r²SCAN+U run on CuMoO4-III [P-1, No. 2] finished: total magnetic moment per atom = 0.00 μ_B/atom
r²SCAN+rVV10 run on Fe3TaSe5 [Pmm2, No. 25] finished: total magnetic moment per atom = 0.00 μ_B/atom
r²SCAN+rVV10 run on Na3LuBr6 [C2/m, No. 12], nonmagnetic calculation finished: computed minimum direct energy gap = 4.97 eV
r2SCAN meta-GGA run on YMgCu4 [Cmmm] finished: volume per atom = 15.9 Å3/atom